Simulation summary

Formula, Symmetry, Case, Method, Remark, "Binding energy of interstitial C to the vacancy (positive if they attract, without zero-point energy) [eV]", "Binding energy of interstitial C to the vacancy (positive if they attract, with zero-point energy) [eV]"
TiN, Fm-3m, "C trapped at a vacancy of Ti, C next to 1 N, host N displaced off the lattice sites", r2SCAN, not checked against measurements, 1.20, 1.17